SrCu2Te2O6Cl2 (P21, No. 4), at 600 K; DFT-r2SCAN; intragrain lattice thermal conductivity along a for a grain size of 100 nm 0.88 W/(m·K); lattice contribution to the thermal conductivity along b within one grain of size 100 nm 0.82 W/(m·K); κL along c in a single 100 nm grain 0.88 W/(m·K)
molybdenum sulfide selenide (MoSeS) (P-3m1, No. 164), at 300 K; r2SCAN+rVV10; intragrain lattice thermal conductivity along a for a grain size of 100 nm 28 W/(m·K); lattice contribution to the thermal conductivity along b within one grain of size 100 nm 28 W/(m·K); κL along c in a single 100 nm grain 0.66 W/(m·K)
MoAlInO6 (P42nm, No. 102), at 300 K; DFT-r2SCAN; intragrain lattice thermal conductivity along a for a grain size of 100 nm 6.0 W/(m·K); lattice contribution to the thermal conductivity along b within one grain of size 100 nm 6.0 W/(m·K); κL along c in a single 100 nm grain 4.2 W/(m·K)
Zn4CdTe5 (P3m1, No. 156), at 300 K; r2SCAN+rVV10; intragrain lattice thermal conductivity along a for a grain size of 100 nm 3.9 W/(m·K); lattice contribution to the thermal conductivity along b within one grain of size 100 nm 3.9 W/(m·K); κL along c in a single 100 nm grain 1.6 W/(m·K)
FeSn(PO4)2 (P21/m), at 300 K; r2SCAN+U; intragrain lattice thermal conductivity along a for a grain size of 100 nm 3.6 W/(m·K); lattice contribution to the thermal conductivity along b within one grain of size 100 nm 4.2 W/(m·K); κL along c in a single 100 nm grain 3.0 W/(m·K)
neodymium oxysulfide (Nd2O2S) (P-3m1, No. 164), at 600 K; DFT-r2SCAN; intragrain lattice thermal conductivity along a for a grain size of 100 nm 5.2 W/(m·K); lattice contribution to the thermal conductivity along b within one grain of size 100 nm 5.2 W/(m·K); κL along c in a single 100 nm grain 2.9 W/(m·K)
PdMn2O6 (P-31m, No. 162), at 300 K; r2SCAN+U+rVV10; intragrain lattice thermal conductivity along a for a grain size of 100 nm 60 W/(m·K); lattice contribution to the thermal conductivity along b within one grain of size 100 nm 60 W/(m·K); κL along c in a single 100 nm grain 2.7 W/(m·K)
Cu8O7 (Cm), at 600 K; DFT-r2SCAN; intragrain lattice thermal conductivity along a for a grain size of 100 nm 3.0 W/(m·K); lattice contribution to the thermal conductivity along b within one grain of size 100 nm 4.5 W/(m·K); κL along c in a single 100 nm grain 2.8 W/(m·K)
yttrium fluorosulfide (YSF) (Pnma, No. 62), at 300 K; DFT-r2SCAN; intragrain lattice thermal conductivity along a for a grain size of 100 nm 1.9 W/(m·K); lattice contribution to the thermal conductivity along b within one grain of size 100 nm 4.5 W/(m·K); κL along c in a single 100 nm grain 3.3 W/(m·K)
La2WN4 (Fddd), at 600 K; DFT-r2SCAN; intragrain lattice thermal conductivity along a for a grain size of 100 nm 2.2 W/(m·K); lattice contribution to the thermal conductivity along b within one grain of size 100 nm 2.5 W/(m·K); κL along c in a single 100 nm grain 2.5 W/(m·K)
MoScO4 (Pbcn, No. 60), at 600 K; r2SCAN+U; intragrain lattice thermal conductivity along a for a grain size of 100 nm 2.8 W/(m·K); lattice contribution to the thermal conductivity along b within one grain of size 100 nm 3.3 W/(m·K); κL along c in a single 100 nm grain 3.1 W/(m·K)
ZrBaGe2O7 (C2, No. 5), at 300 K; DFT-r2SCAN; intragrain lattice thermal conductivity along a for a grain size of 100 nm 3.1 W/(m·K); lattice contribution to the thermal conductivity along b within one grain of size 100 nm 2.1 W/(m·K); κL along c in a single 100 nm grain 3.4 W/(m·K)
AlZnON (Pca21, No. 29), at 600 K; DFT-r2SCAN; intragrain lattice thermal conductivity along a for a grain size of 100 nm 7.0 W/(m·K); lattice contribution to the thermal conductivity along b within one grain of size 100 nm 3.0 W/(m·K); κL along c in a single 100 nm grain 9.1 W/(m·K)
lanthanum oxysulfate (La2O2(SO4)) (C2/c, No. 15), at 300 K; DFT-r2SCAN; intragrain lattice thermal conductivity along a for a grain size of 100 nm 1.8 W/(m·K); lattice contribution to the thermal conductivity along b within one grain of size 100 nm 3.2 W/(m·K); κL along c in a single 100 nm grain 3.3 W/(m·K)
Ni2ZnAgF8 (C2/m, No. 12), at 300 K; r2SCAN+U; intragrain lattice thermal conductivity along a for a grain size of 100 nm 3.7 W/(m·K); lattice contribution to the thermal conductivity along b within one grain of size 100 nm 3.4 W/(m·K); κL along c in a single 100 nm grain 4.3 W/(m·K)
PrNbO4 (C2/c), at 600 K; DFT-r2SCAN; intragrain lattice thermal conductivity along a for a grain size of 100 nm 1.9 W/(m·K); lattice contribution to the thermal conductivity along b within one grain of size 100 nm 1.6 W/(m·K); κL along c in a single 100 nm grain 2.1 W/(m·K)
MgZnS2 (Pmn21), at 600 K; DFT-r2SCAN; intragrain lattice thermal conductivity along a for a grain size of 100 nm 5.0 W/(m·K); lattice contribution to the thermal conductivity along b within one grain of size 100 nm 3.2 W/(m·K); κL along c in a single 100 nm grain 4.3 W/(m·K)
TiNiF6 (R-3, No. 148), at 600 K; r2SCAN+U; intragrain lattice thermal conductivity along a for a grain size of 100 nm 2.6 W/(m·K); lattice contribution to the thermal conductivity along b within one grain of size 100 nm 2.6 W/(m·K); κL along c in a single 100 nm grain 3.5 W/(m·K)
ScLaSe3 (Pnma, No. 62), at 600 K; r2SCAN+rVV10; intragrain lattice thermal conductivity along a for a grain size of 100 nm 0.69 W/(m·K); lattice contribution to the thermal conductivity along b within one grain of size 100 nm 1.2 W/(m·K); κL along c in a single 100 nm grain 0.68 W/(m·K)
tetragonal bismuth oxybromide, at 300 K; r2SCAN+rVV10; intragrain lattice thermal conductivity along a for a grain size of 100 nm 3.9 W/(m·K); lattice contribution to the thermal conductivity along b within one grain of size 100 nm 3.9 W/(m·K); κL along c in a single 100 nm grain 0.71 W/(m·K)
SnNd2S5 (Pbam, No. 55), at 600 K; DFT-r2SCAN; intragrain lattice thermal conductivity along a for a grain size of 100 nm 0.90 W/(m·K); lattice contribution to the thermal conductivity along b within one grain of size 100 nm 1.2 W/(m·K); κL along c in a single 100 nm grain 1.8 W/(m·K)
Cd2SrAs2 (P-3m1, No. 164), at 300 K; r2SCAN+rVV10; intragrain lattice thermal conductivity along a for a grain size of 100 nm 2.3 W/(m·K); lattice contribution to the thermal conductivity along b within one grain of size 100 nm 2.3 W/(m·K); κL along c in a single 100 nm grain 1.5 W/(m·K)
PdCaSeO6 (P312, No. 149), at 600 K; DFT-r2SCAN; intragrain lattice thermal conductivity along a for a grain size of 100 nm 7.1 W/(m·K); lattice contribution to the thermal conductivity along b within one grain of size 100 nm 7.1 W/(m·K); κL along c in a single 100 nm grain 2.3 W/(m·K)
MoWBa2O8 (I-4, No. 82), at 600 K; DFT-r2SCAN; intragrain lattice thermal conductivity along a for a grain size of 100 nm 1.2 W/(m·K); lattice contribution to the thermal conductivity along b within one grain of size 100 nm 1.2 W/(m·K); κL along c in a single 100 nm grain 1.1 W/(m·K)